| compound | symmetry | theory | remark | mixing enthalpy with respect to I-4 LiAgAl₂Se₄ and I-4 LiAgSc₂Se₄ [meV/atom] |
|---|---|---|---|---|
| tetragonal LiAgScAlSe₄ | I-4 | DFT (LDA) | doubtful: it includes the strain energy of another functional's geometry | 5.276 |